DFT results

Calculations on the (101̄1) surface plane of RhPt₄ in R3̄m, No. 166 (7.1 Å film) with r2SCAN+rVV10+SOC yield a density of states N(E) averaged over approximately E_F ± 0.2 eV of 1.444 states/eV per atom. With DFT-PBEsol, we obtain for Sc₂CuGa₂ in P4/mbm, No. 127 a density of states N(E) averaged over approximately E_F ± 0.2 eV of 0.654 states/eV per atom. Calculations on the (001) surface plane of Ti₂IrGe₂ in C2/m, No. 12 (8.4 Å film) with r2SCAN+SOC yield a density of states N(E) averaged over approximately E_F ± 0.2 eV of 0.534 states/eV per atom. Calculations on the (112̄0) surface plane of BaNi₂Ge in R3̄m, No. 166 (4.1 Å film) with DFT (r2SCAN) (remark: doubtful) yield a density of states N(E) averaged over approximately E_F ± 0.2 eV of 0.444 states/eV per atom. With HSEsol, we obtain for SrCuGe in I4₁md, No. 109 a density of states N(E) averaged over approximately E_F ± 0.2 eV of 0.361 states/eV per atom. Calculations on the (001) surface of Nb6Mo5Ru in Immm (20.3 Å film) with MS-PBEl yield a density of states N(E) averaged over approximately E_F ± 0.2 eV of 0.692 states/eV per atom. With hybrid DFT (HSE06), we obtain for the (100) surface plane of Sc₂Mn₂CSi₂ in I4/mmm, No. 139 (9.4 Å film) a density of states N(E) averaged over approximately E_F ± 0.2 eV of 0.296 states/eV per atom, a spin polarisation in the vicinity of the Fermi level of 26.36 % and a highest spin moment of any atom of 3.342 Bohr magnetons. With hybrid DFT (HSE06), we obtain for the (10-10) surface of Fe2PtNi in R-3m (4.5 Å film) a density of states N(E) averaged over approximately E_F ± 0.2 eV of 0.303 states/eV per atom, a spin polarisation in the vicinity of the Fermi level of -4.97 % and a highest spin moment of any atom of 3.494 Bohr magnetons. With EV93, we obtain for the (112̄0) surface plane of ZnSnSbBi in R3m, No. 160 (6.8 Å film) a density of states N(E) averaged over approximately E_F ± 0.2 eV of 0.595 states/eV per atom. With v2-sregTM, we obtain for the (110) surface plane of Zr₅Mo in P4/mmm, No. 123 (4.7 Å film) a density of states N(E) averaged over approximately E_F ± 0.2 eV of 1.314 states/eV per atom. With MS1, we obtain for a sheet of WMo2O8 in P-3m1 (1 layer) a density of states N(E) averaged over approximately E_F ± 0.2 eV of 0.247 states/eV per atom. Calculations on the (110) surface plane of Ca₂Mg₃Y in P4/mmm, No. 123 (10.8 Å film) with hybrid DFT (HSE06) yield a density of states N(E) averaged over approximately E_F ± 0.2 eV of 0.688 states/eV per atom.